Calculated properties

r2SCAN+U gives Mn3B7O13F (space group R3c) a gap slope with pressure of -8.7 meV/GPa, a calculated gap slope with log volume of 1.19 eV, a calculated least direct gap slope with log volume of 0.95 eV, a log moment slope with log volume of 0.03 and a hydrostatic bulk modulus of 137 GPa.
r2SCAN+U predicts that Co3B7O13I (space group No. 161) has a gap slope with pressure of 1.6 meV/GPa, a calculated gap slope with log volume of -0.24 eV, a calculated least direct gap slope with log volume of -0.60 eV, a log moment slope with log volume of 0.04 and a hydrostatic bulk modulus of 155 GPa.
r2SCAN meta-GGA predicts that La2Cu2O2TeSe (space group No. 99) has a gap slope with pressure of -13.3 meV/GPa, a calculated gap slope with log volume of 1.01 eV, a calculated least direct gap slope with log volume of 1.01 eV and a hydrostatic bulk modulus of 75.4 GPa.
r2SCAN+rVV10 predicts that BaSr3S4 (space group Cmmm) has a gap slope with pressure of -38.2 meV/GPa, a calculated gap slope with log volume of 1.99 eV, a calculated least direct gap slope with log volume of 1.98 eV and a hydrostatic bulk modulus of 52.1 GPa.
r2SCAN+rVV10 gives C13H7Cl2FO2 (space group No. 4) a gap slope with pressure of -159 meV/GPa, a calculated gap slope with log volume of 1.82 eV, a calculated least direct gap slope with log volume of 1.81 eV and a hydrostatic bulk modulus of 11.4 GPa.
r2SCAN+U gives glaserite-type Na3Fe(PO4)2 a gap slope with pressure of 23.3 meV/GPa, a calculated gap slope with log volume of -1.91 eV, a calculated least direct gap slope with log volume of -1.90 eV, a log moment slope with log volume of 0.01 and a hydrostatic bulk modulus of 82.2 GPa.
r2SCAN meta-GGA predicts that Li4BeN2 (space group No. 166) has a gap slope with pressure of -3.3 meV/GPa, a calculated gap slope with log volume of 0.24 eV, a calculated least direct gap slope with log volume of -4.04 eV and a hydrostatic bulk modulus of 71.8 GPa.
r2SCAN+rVV10 gives C11H13FN2O5 (space group P-1) a gap slope with pressure of -119 meV/GPa, a calculated gap slope with log volume of 1.77 eV, a calculated least direct gap slope with log volume of 1.80 eV and a hydrostatic bulk modulus of 14.9 GPa.
r2SCAN meta-GGA gives Ca5Ga2As6 (space group No. 55) a gap slope with pressure of 4.2 meV/GPa, a calculated gap slope with log volume of -0.23 eV, a calculated least direct gap slope with log volume of -0.15 eV and a hydrostatic bulk modulus of 54.2 GPa.
r2SCAN meta-GGA predicts that BaTe3O8 (space group No. 15) has a gap slope with pressure of -35.4 meV/GPa, a calculated gap slope with log volume of 1.24 eV, a calculated least direct gap slope with log volume of 1.33 eV and a hydrostatic bulk modulus of 35.0 GPa.
r2SCAN meta-GGA gives RhGeF6 (space group No. 2) a gap slope with pressure of -11.4 meV/GPa, a calculated gap slope with log volume of 0.42 eV, a calculated least direct gap slope with log volume of 0.75 eV, a log moment slope with log volume of 0.17 and a hydrostatic bulk modulus of 36.5 GPa.
r2SCAN+rVV10 predicts that Ba2GaTiTe5 (space group Cmc21) has a gap slope with pressure of -28.2 meV/GPa, a calculated gap slope with log volume of 0.92 eV, a calculated least direct gap slope with log volume of 0.87 eV, a log moment slope with log volume of 0.21 and a hydrostatic bulk modulus of 32.7 GPa.
r2SCAN meta-GGA predicts that Sr2AlTaO6 (space group No. 123) has a gap slope with pressure of -9.3 meV/GPa, a calculated gap slope with log volume of 1.72 eV, a calculated least direct gap slope with log volume of 1.80 eV and a hydrostatic bulk modulus of 185 GPa.
r2SCAN meta-GGA predicts that SrGa2O4 (space group No. 14) has a gap slope with pressure of 35.3 meV/GPa, a calculated gap slope with log volume of -2.89 eV, a calculated least direct gap slope with log volume of -2.89 eV and a hydrostatic bulk modulus of 81.8 GPa.
r2SCAN meta-GGA gives DyBi2O4I (space group No. 123) (remark: 4f levels left out) a gap slope with pressure of 105 meV/GPa, a calculated gap slope with log volume of -6.97 eV, a calculated least direct gap slope with log volume of -7.71 eV and a hydrostatic bulk modulus of 66.7 GPa.
r2SCAN meta-GGA gives Sr3LaNb3O12 (space group No. 146) a gap slope with pressure of 10.1 meV/GPa, a calculated gap slope with log volume of -1.26 eV, a calculated least direct gap slope with log volume of -1.61 eV and a hydrostatic bulk modulus of 125 GPa.
r2SCAN meta-GGA predicts that GaPO3S (space group No. 1) has a gap slope with pressure of 39.3 meV/GPa, a calculated gap slope with log volume of -1.07 eV, a calculated least direct gap slope with log volume of -2.71 eV and a hydrostatic bulk modulus of 27.3 GPa.
r2SCAN meta-GGA gives Cu2ScAlO4 (space group No. 164) a gap slope with pressure of 16.1 meV/GPa, a calculated gap slope with log volume of -2.49 eV, a calculated least direct gap slope with log volume of 2.17 eV and a hydrostatic bulk modulus of 154 GPa.
r2SCAN meta-GGA predicts that Sr3ZnRhO6 (space group R-3c) has a gap slope with pressure of -11.2 meV/GPa, a calculated gap slope with log volume of 1.31 eV, a calculated least direct gap slope with log volume of 0.95 eV, a log moment slope with log volume of 0.14 and a hydrostatic bulk modulus of 118 GPa.
r2SCAN meta-GGA predicts that CuInGeS4 (space group I-4) has a gap slope with pressure of 60.6 meV/GPa, a calculated gap slope with log volume of -2.62 eV, a calculated least direct gap slope with log volume of -2.62 eV and a hydrostatic bulk modulus of 43.3 GPa.
r2SCAN meta-GGA predicts that BaSrNb4O12 (space group No. 123) has a gap slope with pressure of 11.2 meV/GPa, a calculated gap slope with log volume of -2.27 eV and a hydrostatic bulk modulus of 203 GPa.
r2SCAN+U gives CrTiSnO6 (space group No. 102) a gap slope with pressure of 5.2 meV/GPa, a calculated gap slope with log volume of -1.19 eV, a calculated least direct gap slope with log volume of -1.30 eV, a log moment slope with log volume of 0.83 and a hydrostatic bulk modulus of 230 GPa.
r2SCAN+rVV10 predicts that monoclinic SiAs (space group No. 12) has a gap slope with pressure of -199 meV/GPa, a calculated gap slope with log volume of 4.48 eV, a calculated least direct gap slope with log volume of 4.87 eV and a hydrostatic bulk modulus of 22.5 GPa.
r2SCAN meta-GGA gives Ba2BiScO6 (space group No. 225) a gap slope with pressure of 55.8 meV/GPa, a calculated gap slope with log volume of -7.69 eV, a calculated least direct gap slope with log volume of -7.73 eV and a hydrostatic bulk modulus of 138 GPa.